{"formula": "PbPtSr", "sg": "P6₃/mmc, No. 194", "xc": "MACE-MPA-0 (machine-learned potential)", "bulk modulus B [GPa]": 47}
{"formula": "WHf₄Se₅Te₅", "sg": "P3m1, No. 156", "xc": "rev-vdW-DF2", "average volume per atom [A^3/atom]": 26}